Computed values

1. asymmetric Σ75 boundary between bcc Mo grains with (3 -4 0) and (2 -11 10) boundary planes, misorientation 52.2°, with an interstitial H atom, site ranked 66 of 210 from the most stable by a learned potential, 0.67 solute atoms per nm²: r²SCAN minimum H–Mo separation 1.92 Å, QTAIM (Bader) atomic charge of the H solute -0.50 e, Voronoi polyhedron volume of the H impurity 9.2 Å3